Simulation summary

## InTa2Ti2 (I4/mmm, #139)
r²SCAN results
bulk modulus: 137 GPa